With GGA-PBEsol, we obtain for ordered Sc₀.₁₂₅Ga₀.₁₂₅Al₀.₇₅N (space group F-43m, cubic) a static permittivity of 9.5.